Computed values

Calculations on Ca2 N8 Si5 in Pmn2<sub>1</sub> with HSE06 yield a magnetic moment of 0.00 μB per atom.
Calculations on Ba1 Li1 Mg2 Mn1 O12 P2 in P-3 with r2SCAN+rVV10 yield a magnetic moment of 0.00 μB per atom.
With r²SCAN, we obtain for Be1 F2 in Cmcm a magnetic moment of 0.00 μB per atom.
With PBEsol, we obtain for Cu2 O2 Pb1 in C2/c a magnetic moment of 0.00 μB per atom.
Calculations on Ge1 Nd1 O6 Sb1 in P312 with r²SCAN (remark: 4f moments left out) yield a magnetic moment of 0.00 μB per atom.
With HSE06, we obtain for Y2Zr2O7 in Ama2 a magnetic moment of 0.00 μB per atom.
With r2SCAN+rVV10, we obtain for As3 Li3 Sn1 Th1 in R-3m a magnetic moment of 0.00 μB per atom.
Calculations on Be1 O4 Rh2 in Pnma with HSE06 yield a magnetic moment of 0.00 μB per atom.